We ran PBEsol on rescaled r2SCAN geometries on the Ti_Al–S_Al pair (with S off-center) in Al (Fm-3m) (108-site supercell, pair separation 2.47 Å, lattice-site separation 2.82 Å, 2 common host neighbors, S coordinated by 3 Al) (remark: the same calculation in r2SCAN missed its lab check on indium's pairs in Cu and Ag; takes r2SCAN's k-mesh correction, which is too large for this functional; may include binding to the vacancy beside S; the interaction reaches far, so further shells and periodic images may matter) and found that its E_b (positive if bound) is 0.226 eV.
We ran DFT-r2SCAN on an extra Cs atom in organosilicate glass (SiCOH) with CH2 as a quarter of its bridges (charge +1, mean over cells' lowest sites) (remark: the glass is a bond-switching model) and found that its Q_B(Cs) is 0.93 e and its total magnetization is 0 μB.